First-principles data

Formula; Space group; Case; Functional; Remark; Result
tetragonal NbMo3Al4; I4mm, No. 107; -; r2SCAN meta-GGA; -; "D(E) averaged from about 0.4 eV below to about 0.4 eV above EF 0.608 states/eV per atom; G_Hill 82.15 GPa; E_Hill 211.8 GPa; enthalpy of mixing ΔH_mix from the P4/nmm end members MoAl and NbAl 11.32 meV atom⁻¹; Poisson's ratio (Voigt–Reuss–Hill average) 0.289; polycrystalline longitudinal sound velocity 6.549 km s⁻¹"
hexagonal Ti2Sn; P63/mmc, No. 194; point defect Si_Ti (11-fold site), substituted fraction x = 1/24; r2SCAN+SOC; doubtful: it includes the strain energy of another functional's geometry; substitution energy 1.74 eV
U3Ga5; Cmmm; Ge substituting for Ga (site 2 of 3), 5% Ge; rVV10; -; D(E) averaged from about 0.4 eV below to about 0.4 eV above EF 1.856 states/eV per atom
SrAg9Zn3; P-1; neutral Sr interstitial, 26-atom cell, from the pure elements; MACE-MPA-0 (machine-learned potential); doubtful: the cell, or its vacuum, may be too small for this result; energy of formation 1.26 eV
trigonal HfCuZn; P31m, No. 157; point defect In_Zn, substituted fraction x = 1/9; r2SCAN meta-GGA; -; substitution energy 0.10 eV
In2Ga2SSe3; P3m1; neutral Se vacancy (site 5 of 6), 48-atom cell; HSE06+D3(BJ); -; "calculated largest energy gap near the Fermi level 1.019 eV; calculated highest occupied to lowest unoccupied eigenvalue gap 1.019 eV"
(100)-oriented tetragonal ZrFe4Si2 surface; P42/mnm, No. 136; 10.3 Å thick layer; HSE06 hybrid DFT; -; calculated band-gap energy 0.00 eV
orthorhombic NiPtPd4Tl2; Cmmm, No. 65; -; PBEsol+DMFT; -; "largest screened d-shell local moment in the paramagnetic phase 0.937 Bohr magnetons; max. d-shell μ_inst 1.059 Bohr magnetons"
(110)-oriented tetragonal Sc2IrPt surface; P4/mmm, No. 123; 4.5 Å thick layer; r2SCAN+SOC; -; work function φ 3.73 eV
stannite Cu2ZnGeS4; I-42m, No. 121; vanadium on the Ge site, substituted fraction x = 1/4; SevenNet-l3i5 (machine-learned potential); -; substitution energy -0.79 eV
tetragonal Pd5AgZn4; P4/mmm, No. 123; neutral point defect Zn_Pd (13-fold site), cell size N_atoms = 40; r2SCAN meta-GGA; -; "average outward movement of the atoms coordinating the defect site 0.007 Å; largest displacement magnitude among host-lattice atoms 0.022 Å"
TaSi2; P3212; Lu substituting for Ta, 1 in 9; HSE06 hybrid DFT; -; D(E) averaged from about 0.4 eV below to about 0.4 eV above EF 0.215 states/eV per atom
(110)-oriented orthorhombic MgZn2O3 surface; C2221, No. 20; 12.9 Å thick layer; HSE06 hybrid DFT; -; specific surface energy 1.88 J m⁻²
tetragonal In5AsSb4; I-4, No. 82; -; GGA-PBEsol; without LO-TO splitting; highest optical phonon frequency at Γ 202 cm⁻¹
hexagonal Ir3Ni; P-6m2, No. 187; neutral point defect Ni_Ir (next to 12 Ir), cell size N_atoms = 36; r2SCAN meta-GGA; -; D(E) averaged from about 0.4 eV below to about 0.4 eV above EF 1.339 states/eV per atom
trigonal AgAlS2; P3m1, No. 156; point defect Co_Ag, substituted fraction x = 1/9; DFT-LDA; doubtful: it includes the strain energy of another functional's geometry; substitution energy 1.50 eV
Cs2LiFeCl6; Fm-3m; (110) surface, 14.1 Å film; r2SCAN+rVV10; not the ground state; valence band maximum below the vacuum level 6.87 eV
(100)-oriented tetragonal Ta2AuAl surface; I4/mmm, No. 139; 9.7 Å thick layer; GGA-PBEsol; -; specific surface energy 2.42 J m⁻²
(10-10)-oriented hexagonal Ti6BP2 surface; P-62m, No. 189; 22.6 Å thick layer; r2SCAN meta-GGA; -; work function φ 3.85 eV
(110)-oriented tetragonal Ti2WRu surface; P4/mmm, No. 123; 4.3 Å thick layer; r2SCAN+SOC; -; calculated band-gap energy 0.00 eV
monoclinic Y3Cu2Ga9; C2/m, No. 12; point defect Sn_Ga (6-fold site), substituted fraction x = 1/18; optPBE-vdW; -; D(E) averaged from about 0.4 eV below to about 0.4 eV above EF 0.317 states/eV per atom
rhombohedral CsNa2Bi; R-3m, No. 166; neutral point defect Bi_Na, 32-atom supercell, referenced to the pure elements; r2SCAN+rVV10; doubtful: it includes the strain energy of another functional's geometry; energy of formation 0.87 eV
NbW2Mo; Fm-3m; (110) surface, 6.7 Å film; r2SCAN meta-GGA; -; work function φ 4.71 eV
tetragonal CaRhGa3; I4mm, No. 107; point defect Li_Ga (8-fold site), substituted fraction x = 1/15; r2SCAN meta-GGA; -; D(E) averaged from about 0.4 eV below to about 0.4 eV above EF 0.463 states/eV per atom
(100)-oriented orthorhombic VO2 surface; Cmcm, No. 63; 8.4 Å thick layer; GGA-PBEsol; -; "D(E) averaged from about 0.2 eV below to about 0.2 eV above EF 0.405 states/eV per atom; spin polarisation near the Fermi level 99.89 %; maximum spin magnetic moment on a single atom 1.325 Bohr magnetons"
(010)-oriented monoclinic NiWO4 surface; P21/c, No. 14; 9.3 Å thick layer; PET-OMat-S (machine-learned potential); -; specific surface energy 0.86 J m⁻²
monoclinic ThBrCl; P21/m, No. 11; point defect S_Br, substituted fraction x = 1/8; MACE-MPA-0 (machine-learned potential); doubtful: it includes the strain energy of another functional's geometry; substitution energy 0.13 eV
Au4In3Sb3; P3m1; -; MACE-MPA-0 (machine-learned potential); -; bulk modulus B0 66 GPa
monoclinic Mg2Hg2ZnS5; Cm, No. 8; point defect I_S (next to 2 Hg, 1 Mg and 1 Zn), substituted fraction x = 1/15; GGA-PBEsol; -; "calculated largest energy gap near the Fermi level 1.118 eV; calculated highest occupied to lowest unoccupied eigenvalue gap 0.000 eV"
K2Na2SSe; P4mm; As substituting for S, 1 in 4; SOGGA; doubtful: differences from other cells or methods may come from unequal k-meshes, smearings or other settings; maximum spin magnetic moment on a single atom 0.312 Bohr magnetons
orthorhombic TiSi6C7; Imm2, No. 44; point defect Ge_C (site 4 of 4), 14.3% Ge doping; optB88-vdW; -; calculated highest occupied to lowest unoccupied eigenvalue gap 0.190 eV
(11-20)-oriented trigonal Al4P2AsSb surface; P3m1, No. 156; 6.0 Å thick layer; HSE06 hybrid DFT; -; valence band maximum below the vacuum level 5.61 eV